Calculations on CdAs2O6 (P-31m) with QSGW yield a computed band gap of 5.65 eV.
With r2SCAN meta-GGA, we obtain for NaTlTe2 (P-6m2) a density of states within about 0.2 eV of the Fermi level of 0.040 states/eV per atom.
With HSE06 hybrid DFT, we obtain for Ba5In (P4/mmm) (+2.4% biaxial strain parallel to (100)) a density of states within about 0.2 eV of the Fermi level of 1.181 states/eV per atom, an energy relative to the unstrained cell of 5.155 meV/atom and a mean in-plane stress, positive in tension of 0.584 GPa.
With HSE06 hybrid DFT, we obtain for BaAlAgGe2 (I-4m2) a density of states within about 0.2 eV of the Fermi level of 0.191 states/eV per atom.